the Mo(111) surface with adsorbed single Mo atoms (1.2 nm² of surface per periodic cell) was studied in rev-vdW-DF2 (remark: lies above a mixture of thinner and denser layers in rev-vdW-DF2), where its work function (3.3 per nm²) equals 4.19 eV, its mean Bader charge per adsorbate (3.3 per nm²) equals -0.13 e, its work function (7.5 per nm²) equals 4.21 eV, its mean Bader charge per adsorbate (7.5 per nm²) equals -0.09 e, its work function (9.2 per nm²) equals 4.28 eV and its mean Bader charge per adsorbate (9.2 per nm²) equals -0.08 e.
A free-standing (110) slab, 1.09 nm thick, of iridium in Fm-3m (8 layers of atoms, upper face decorated with ordered fluorine adatoms at an areal density of 9.5 nm⁻²) was studied in PBEsol on rescaled r2SCAN geometries (remark: this method missed its lab check on elements' work functions), where its work function (mean of the top and bottom faces) equals 6.17 eV.
Within rev-vdW-DF2, the CO adsorbate layer on the Si termination of C49-TiSi₂(021) (axis convention a < c < b) (1.36 nm² of surface per periodic cell) is found to have a work function (5.9 per nm²) of 5.74 eV, a mean Bader charge per adsorbate (5.9 per nm²) of -0.41 e, a work function (7.4 per nm²) of 5.89 eV, a mean Bader charge per adsorbate (7.4 per nm²) of -0.41 e, a work function (9.6 per nm²) of 5.57 eV and a mean Bader charge per adsorbate (9.6 per nm²) of -0.44 e.
Within RPBE on rescaled r2SCAN geometries, a free-standing (111) slab, 3.07 nm thick, of cobalt disilicide in Fm-3m (slab of 30 atomic layers cleaved to leave Si 0.77 Å above the underlying Co plane on each face, upper face carrying an ordered array of 8.2 N adatoms per nm²) (remark: this method missed its lab check on elements' work functions) is found to have a work function (mean of the top and bottom faces) of 5.22 eV.
an adlayer of atomic Br on Si-terminated TiSi(210) (axes b < c < a) (0.97 nm² cell) was studied in rev-vdW-DF2, where its work function (1.0 per nm²) equals 5.05 eV, its mean Bader charge per adsorbate (1.0 per nm²) equals -0.53 e, its work function (2.1 per nm²) equals 5.35 eV, its mean Bader charge per adsorbate (2.1 per nm²) equals -0.50 e, its work function (4.1 per nm²) equals 5.79 eV and its mean Bader charge per adsorbate (4.1 per nm²) equals -0.48 e.
Within r2SCAN+rVV10, a coherent epitaxial Ta film on Ir(100) (θ = 1 ML) is found to have a work function of 5.06 eV, a shortest distance from the first layer to substrate Ir of 2.77 Å, a Bader charge per atom of the first layer of 0.58 e, a magnitude of the top layer's Hirshfeld spin moment per atom of 0.00 μB and a top layer's d-band centre relative to the Fermi level of 0.78 eV.
SiF-covered Si-terminated Mo₅Si₃(110) (1.01 nm² of surface per periodic cell) was studied in rev-vdW-DF2, where its work function (9.9 per nm²) equals 6.26 eV, its mean Bader charge per adsorbate (9.9 per nm²) equals -0.01 e, its work function (11.9 per nm²) equals 6.58 eV and its mean Bader charge per adsorbate (11.9 per nm²) equals 0.00 e.
CHC on Pt(111) (1.29 nm² of surface per periodic cell) was studied in rev-vdW-DF2 (remark: the surface itself rearranges), where its work function (3.1 per nm²) equals 4.96 eV, its mean Bader charge per adsorbate (3.1 per nm²) equals -0.29 e, its work function (4.7 per nm²) equals 4.48 eV, its mean Bader charge per adsorbate (4.7 per nm²) equals -0.30 e, its work function (5.4 per nm²) equals 4.30 eV and its mean Bader charge per adsorbate (5.4 per nm²) equals -0.30 e.
the Mo/Si-terminated tetragonal MoSi₂(110) surface with an adsorbed NH layer (1.25 nm² of surface per periodic cell) was studied in rev-vdW-DF2, where its work function (0.8 per nm²) equals 4.23 eV, its mean Bader charge per adsorbate (0.8 per nm²) equals -1.40 e, its work function (2.4 per nm²) equals 3.82 eV, its mean Bader charge per adsorbate (2.4 per nm²) equals -1.41 e, its work function (5.6 per nm²) equals 2.92 eV and its mean Bader charge per adsorbate (5.6 per nm²) equals -1.43 e.
a coherent epitaxial Ag film on Ir(110) (2 atomic layers) was studied in r2SCAN+rVV10, where its work function equals 4.19 eV, its shortest distance from the first layer to substrate Ir equals 2.84 Å, its Bader charge per atom of the first layer equals 0.07 e, its magnitude of the top layer's Hirshfeld spin moment per atom equals 0.00 μB and its top layer's d-band centre relative to the Fermi level equals -4.30 eV.
Within rev-vdW-DF2, an adlayer of NiCp on Ni(111) (1.32 nm² of surface per periodic cell) is found to have a work function (3.8 per nm²) of 4.22 eV, a mean Bader charge per adsorbate (3.8 per nm²) of -0.04 e, a work function (4.5 per nm²) of 3.94 eV, a mean Bader charge per adsorbate (4.5 per nm²) of -0.13 e, a work function (5.3 per nm²) of 4.38 eV and a mean Bader charge per adsorbate (5.3 per nm²) of -0.08 e.
Within r2SCAN+rVV10, a coherent epitaxial Fe film on Co(0001) (3 atomic layers) is found to have a work function of 5.34 eV, a shortest distance from the first layer to substrate Co of 2.49 Å, a Bader charge per atom of the first layer of 0.06 e, a magnitude of the top layer's Hirshfeld spin moment per atom of 2.80 μB and a top layer's d-band centre relative to the Fermi level of -1.04 eV.
an adlayer of RhCp on Si-terminated MnP-type RhSi(011) (axes b < a < c) (1.58 nm² of surface per periodic cell) was studied in rev-vdW-DF2, where its work function (2.5 per nm²) equals 3.91 eV, its mean Bader charge per adsorbate (2.5 per nm²) equals -0.32 e, its work function (3.2 per nm²) equals 3.82 eV, its mean Bader charge per adsorbate (3.2 per nm²) equals -0.34 e, its work function (3.8 per nm²) equals 3.83 eV and its mean Bader charge per adsorbate (3.8 per nm²) equals -0.37 e.
Within r2SCAN+rVV10, a coherent epitaxial Ag film on Ru(0001) (3 atomic layers) is found to have a work function of 4.78 eV, a shortest distance from the first layer to substrate Ru of 2.88 Å, a Bader charge per atom of the first layer of -0.02 e, a magnitude of the top layer's Hirshfeld spin moment per atom of 0.00 μB and a top layer's d-band centre relative to the Fermi level of -4.63 eV.
a coherent epitaxial Zn film on V(110) (θ = 1 ML) was studied in r2SCAN+rVV10 (remark: the slab's magnetism may be an artefact), where its work function equals 5.03 eV, its shortest distance from the first layer to substrate V equals 2.65 Å, its Bader charge per atom of the first layer equals -0.22 e and its magnitude of the top layer's Hirshfeld spin moment per atom equals 0.02 μB.
the Cu(110) surface carrying 11.2 adsorbed sulfur atoms per nm², with no termination before adsorption (simulation cell with a 0.72 nm² cross-section parallel to the surface) was studied in RPBE//r2SCAN+rVV10 (remark: a rebuilt layer, which a real surface needn't reach; r2SCAN+rVV10 missed its lab check on level shifts), where its work function equals 5.14 eV and its change in work function from the unmodified surface equals 0.85 eV.
Within rev-vdW-DF2, an adlayer of CH3O on Al/Co-terminated CoAl(110) (0.91 nm² cell) (remark: the surface itself rearranges; the program warned about an electronic state) is found to have a work function (12.1 per nm²) of 2.93 eV and a mean Bader charge per adsorbate (12.1 per nm²) of -0.84 e.
one Ga atom on free-standing monolayer 1H-TaS2 with one Ta vacancy (where it lands, in a periodic sheet of 47 atoms) was studied in rev-vdW-DF2, where its work function (on the atom's side) equals 5.60 eV.
A free-standing (110) slab, 1.06 nm thick, of IrAl in Pm-3m (5 ML thick) was studied in PBEsol on rescaled r2SCAN geometries (remark: this method missed its lab check on elements' work functions), where its work function equals 5.12 eV.
Within PBEsol on rescaled r2SCAN geometries, a free-standing (010) slab, 1.84 nm thick, of nickel monosilicide in Pnma (11 ML thick) (remark: this method missed its lab check on elements' work functions) is found to have a work function of 4.86 eV.
Within r2SCAN+rVV10, pseudomorphic Pd on Nb(110) (2 monolayers) is found to have a work function of 5.35 eV, a shortest distance from the first layer to substrate Nb of 2.66 Å, a Bader charge per atom of the first layer of -0.39 e, a magnitude of the top layer's Hirshfeld spin moment per atom of 0.00 μB and a top layer's d-band centre relative to the Fermi level of -1.43 eV.
Within PBEsol on rescaled r2SCAN geometries, a free-standing (100) slab, 0.64 nm thick, of dimolybdenum nitride in I4₁/amd (3 ML thick) (remark: this method missed its lab check on elements' work functions) is found to have a work function of 4.07 eV.
a coherent epitaxial Cu film on Au(111) (3 atomic layers) was studied in r2SCAN+rVV10, where its work function equals 4.45 eV, its shortest distance from the first layer to substrate Au equals 2.64 Å, its Bader charge per atom of the first layer equals 0.17 e, its magnitude of the top layer's Hirshfeld spin moment per atom equals 0.00 μB and its top layer's d-band centre relative to the Fermi level equals -2.13 eV.
Within PBEsol on rescaled r2SCAN geometries, a freestanding 0.77-nm-diameter nanowire oriented along the [111] direction of elemental silver in Fm-3m (19 atoms/cell) (remark: this method missed its lab check on elements' work functions; may not be converged in k-points) is found to have a work function of 4.37 eV.
Within rev-vdW-DF2, surface-bound CH₃C on the mixed Al/Ni-terminated (110) plane of NiAl (0.94 nm² of surface per periodic cell) is found to have a work function (4.3 per nm²) of 4.14 eV, a mean Bader charge per adsorbate (4.3 per nm²) of -1.18 e, a work function (5.3 per nm²) of 4.05 eV, a mean Bader charge per adsorbate (5.3 per nm²) of -1.13 e, a work function (6.4 per nm²) of 3.95 eV and a mean Bader charge per adsorbate (6.4 per nm²) of -1.10 e.
a coherent epitaxial Nb film on Rh(110) (3 atomic layers) was studied in r2SCAN+rVV10 (remark: the slab's magnetism may be an artefact), where its work function equals 4.04 eV, its shortest distance from the first layer to substrate Rh equals 2.68 Å, its Bader charge per atom of the first layer equals 0.74 e, its magnitude of the top layer's Hirshfeld spin moment per atom equals 0.45 μB and its top layer's d-band centre relative to the Fermi level equals 0.77 eV.
A freestanding 0.96-nm-diameter nanowire oriented along the [100] direction of titanium mononitride in Fm-3m (32 atoms per unit cell, composition Ti₁₆N₁₆) was studied in RPBE on rescaled r2SCAN geometries (remark: this method missed its lab check on elements' work functions), where its work function equals 2.73 eV.
one Mg atom on free-standing monolayer 1H-TaS2 with two S vacancies, one in each face and as close as they can be (where it lands, in a periodic sheet of 46 atoms) was studied in rev-vdW-DF2, where its work function (on the atom's side) equals 5.35 eV.
Li adatom on suspended graphene with a 5-7 tilt grain boundary (misorientation angle 21.8°) (as adsorbed, periodic sheet model with 96 atoms) was studied in r2SCAN+rVV10, where its work function (on the atom's side) equals 3.61 eV.
CH adlayer on the Si-terminated WSi₂(112) surface (tetragonal phase) (1.24 nm² of surface per periodic cell) was studied in rev-vdW-DF2 (remark: the surface itself rearranges), where its work function (4.8 per nm²) equals 4.04 eV, its mean Bader charge per adsorbate (4.8 per nm²) equals -1.79 e, its work function (6.4 per nm²) equals 3.92 eV, its mean Bader charge per adsorbate (6.4 per nm²) equals -1.80 e, its work function (8.0 per nm²) equals 4.00 eV and its mean Bader charge per adsorbate (8.0 per nm²) equals -1.80 e.
A free-standing (100) slab, 3.13 nm thick, of rhodium aluminide in Pm-3m (21 atomic planes, top and bottom surfaces terminated by aluminum) was studied in PBEsol on rescaled r2SCAN geometries (remark: this method missed its lab check on elements' work functions), where its work function equals 4.10 eV.
Within r2SCAN+rVV10, a coherent epitaxial Re film on Ag(110) (3 atomic layers) is found to have a work function of 4.42 eV, a shortest distance from the first layer to substrate Ag of 2.92 Å, a Bader charge per atom of the first layer of 0.15 e, a magnitude of the top layer's Hirshfeld spin moment per atom of 0.00 μB and a top layer's d-band centre relative to the Fermi level of -0.97 eV.